1. ordered CdS0.2Te0.8 (I-4m2, #119): PET-OMAD-S (machine-learned potential) mean lattice thermal conductivity at 300 K 3.742 W/(m K), lattice thermal conductivity across the c axis at 300 K 4.186 W/(m K), mean lattice thermal conductivity at 300 K with a single isotope of each element 3.788 W/(m K)
2. InP (indium monophosphide), +2.4% [110] uniaxial strain: PET-MAD-S 1.6 (machine-learned potential) mean lattice thermal conductivity at 300 K 68.67 W/(m K), mean lattice thermal conductivity at 300 K with a single isotope of each element 69.27 W/(m K) [lab value: unstrained InP (zincblende, F-43m): thermal conductivity 0.7 W/(cm K) (300 K)]
3. KNaCaSn (F-43m, #216): DFT-r2SCAN mean lattice thermal conductivity at 300 K 1.445 W/(m K), mean lattice thermal conductivity at 300 K with a single isotope of each element 1.453 W/(m K)
4. AgGa3P2Se2 (P-4m2, #115): DFT-PBEsol (remark: doubtful) mean lattice thermal conductivity at 300 K 2.490 W/(m K), lattice thermal conductivity across the c axis at 300 K 3.206 W/(m K), lattice thermal conductivity along the c axis at 300 K 1.058 W/(m K), mean lattice thermal conductivity at 300 K with a single isotope of each element 2.518 W/(m K)